Sb4AsPTeS3 in Cm, no. 8; r2SCAN+D4 (remark: doubtful: it includes the strain energy of another functional's geometry); energy of mixing from Sb4As2TeS3 and Sb4P2TeS3 in the Cm structure: 5.665 meV/atom